Calculated properties

At the DFT-HSE06 level, HfZn3 (space group P4/mmm) (remark: doubtful) shows a Fermi velocity averaged over the Fermi surface of 8.057 10⁵ m/s. According to N12-SX, MgPt2Ga (space group P4/mmm) (remark: doubtful) has a Fermi velocity averaged over the Fermi surface of 12.34 10⁵ m/s.